At the r²SCAN+rVV10 level, a-Ge₃Te₂Se₅ (remark: a learned potential made the glass) shows a mass per unit volume of 4.541 g cm⁻³, an E of 17.4 GPa, an average CN of 2.61, a mean nearest-neighbour bond distance of 2.455 Å and an energy of formation of -0.131 eV/atom.
At the a learned potential level, amorphous Ge19Sb8S73 shows a density (d) of 2.672 g cm⁻³, a number density (ρ_N) of 34.28 atoms/nm³ and a mean coordination number (MCN) of 2.481.
According to r²SCAN+rVV10, amorphous Sb35As15Se45S5 (remark: a learned potential made the glass) has a mass per unit volume of 5.088 g cm⁻³, an E of 20.3 GPa, an average CN of 2.62, a mean nearest-neighbour bond distance of 2.613 Å and an energy of formation of -0.117 eV/atom.
At the a learned potential level, a-GeSiAsSe (atomic ratio Ge:Si:As:Se = 11.5:10:24:54.5) shows a density (d) of 3.904 g cm⁻³, a number density (ρ_N) of 32.57 atoms/nm³ and a mean coordination number (MCN) of 2.678.
At the r2SCAN level, NiW metallic glass (remark: a learned potential made the glass) shows a mass per unit volume of 15.10 g cm⁻³, an average CN of 12.3, a mean nearest-neighbour bond distance of 2.663 Å and an energy of formation of 0.209 eV/atom.
At the r²SCAN+rVV10 level, a-Zn₂₇.₅Si₁₂.₉In₂.₆O₅₇.₁ (remark: a learned potential made the glass) shows a mass per unit volume of 4.511 g cm⁻³, an E of 86.2 GPa, an avg. CN of cations of 4.23, a mean nearest-neighbour bond distance of 1.900 Å and an energy of formation of -2.12 eV/atom.
At the r²SCAN+rVV10 level, a-Si₂₃.₈Y₈.₄Al₆.₁O₄₆.₃N₁₅.₄ (remark: a learned potential made the glass) shows a mass per unit volume of 3.313 g cm⁻³, an E of 116 GPa, an avg. CN of cations of 4.53, a mean nearest-neighbour bond distance of 1.893 Å and an energy of formation of -2.69 eV/atom.
At the r²SCAN+rVV10 level, a-Si₂₀.₄K₁₀.₂Na₆.₁P₄.₁O₅₉.₂ (remark: a learned potential made the glass) shows a mass per unit volume of 2.334 g cm⁻³, an E of 34.5 GPa, an avg. CN of cations of 4.84, a mean nearest-neighbour bond distance of 2.159 Å and an energy of formation of -2.72 eV/atom.
According to r²SCAN+rVV10, a-Zr₁₉.₃Si₁₁.₅La₃O₆₆.₂ (remark: a learned potential made the glass) has a mass per unit volume of 4.424 g cm⁻³, an E of 97.9 GPa, an avg. CN of cations of 5.50, a mean nearest-neighbour bond distance of 2.044 Å and an energy of formation of -3.41 eV/atom.
According to r²SCAN+rVV10, a-Si₂₁K₁₁.₄P₅.₇O₆₁.₉ (remark: a learned potential made the glass) has a mass per unit volume of 2.350 g cm⁻³, an E of 38.4 GPa, an avg. CN of cations of 4.87, a mean nearest-neighbour bond distance of 2.139 Å and an energy of formation of -2.75 eV/atom.
At the r²SCAN+rVV10 level, amorphous Hf40Lu30Zr16Ta14 oxide (remark: a learned potential made the glass) shows a mass per unit volume of 8.549 g cm⁻³, an E of 126 GPa, an avg. CN of cations of 6.25, a mean nearest-neighbour bond distance of 2.129 Å and an energy of formation of -3.63 eV/atom.
At the r²SCAN+rVV10 level, 50HfO2·33TiO2·17WO3 glass (remark: a learned potential made the glass) shows a mass per unit volume of 7.013 g cm⁻³, an E of 107 GPa, an avg. CN of cations of 5.94, a mean nearest-neighbour bond distance of 2.016 Å and an energy of formation of -3.26 eV/atom.
According to r2SCAN, amorphous Zr51P20Ta19Cu10 (remark: a learned potential made the glass) has a mass per unit volume of 8.185 g cm⁻³, an average CN of 11.8, a mean nearest-neighbour bond distance of 3.002 Å and an energy of formation of -0.492 eV/atom.
At the a learned potential level, a-GaGeSiS (atomic ratio Ga:Ge:Si:S = 12:33:15:40) shows a density (d) of 3.372 g cm⁻³, a number density (ρ_N) of 41.13 atoms/nm³ and a mean coordination number (MCN) of 3.267.
According to a learned potential, amorphous Si60Y34Ti6 oxynitride with 28% N has a density (d) of 3.646 g cm⁻³, a number density (ρ_N) of 76.53 atoms/nm³ and a cation coordination number (average) of 4.928.
According to r2SCAN, CoFeB metallic glass (atomic ratio Co:Fe:B = 45:45:10) (remark: a learned potential made the glass) has a mass per unit volume of 8.049 g cm⁻³, an average CN of 12.5, a mean nearest-neighbour bond distance of 2.499 Å and an energy of formation of 0.0414 eV/atom.
At the r²SCAN+rVV10 level, a-Si₁₈.₈La₉.₈Zr₆B₃O₅₀N₁₂.₅ (remark: a learned potential made the glass) shows a mass per unit volume of 4.252 g cm⁻³, an E of 93.1 GPa, an avg. CN of cations of 5.09, a mean nearest-neighbour bond distance of 2.070 Å and an energy of formation of -2.87 eV/atom.
According to r²SCAN+rVV10, a-Hf₂₀.₁Ti₉.₉Y₄.₁O₆₆ (remark: a learned potential made the glass) has a mass per unit volume of 7.542 g cm⁻³, an E of 144 GPa, an avg. CN of cations of 6.31, a mean nearest-neighbour bond distance of 2.091 Å and an energy of formation of -3.63 eV/atom.
According to r²SCAN+rVV10, amorphous Hf50Nb50 oxide (remark: a learned potential made the glass) has a mass per unit volume of 6.602 g cm⁻³, an E of 104 GPa, an avg. CN of cations of 6.09, a mean nearest-neighbour bond distance of 2.046 Å and an energy of formation of -3.25 eV/atom.
According to r²SCAN+rVV10, a-Si₁₇.₄La₉.₁Zr₅.₆Ti₂.₈O₆₅.₂ (remark: a learned potential made the glass) has a mass per unit volume of 4.100 g cm⁻³, an E of 81.6 GPa, an avg. CN of cations of 5.21, a mean nearest-neighbour bond distance of 2.052 Å and an energy of formation of -3.33 eV/atom.
According to r²SCAN+rVV10, amorphous P12Ge9Te41S38 (remark: a learned potential made the glass) has a mass per unit volume of 4.057 g cm⁻³, an E of 18.2 GPa, an average CN of 2.40, a mean nearest-neighbour bond distance of 2.434 Å and an energy of formation of -0.0498 eV/atom.
According to r²SCAN+rVV10, a-Ta₁₆.₃Bi₈.₅Ti₅.₉Pb₂O₆₇.₃ (remark: a learned potential made the glass) has a mass per unit volume of 7.371 g cm⁻³, an E of 70.6 GPa, an avg. CN of cations of 5.66, a mean nearest-neighbour bond distance of 2.094 Å and an energy of formation of -2.67 eV/atom.
According to r²SCAN+rVV10, a-Ta₁₆.₈Hf₁₃.₇O₆₉.₅ (remark: a learned potential made the glass) has a mass per unit volume of 8.317 g cm⁻³, an E of 113 GPa, an avg. CN of cations of 5.96, a mean nearest-neighbour bond distance of 2.026 Å and an energy of formation of -3.32 eV/atom.
According to r2SCAN, amorphous Co82B10Fe8 (remark: a learned potential made the glass) has a mass per unit volume of 8.521 g cm⁻³, an average CN of 12.4, a mean nearest-neighbour bond distance of 2.461 Å and an energy of formation of 0.0742 eV/atom.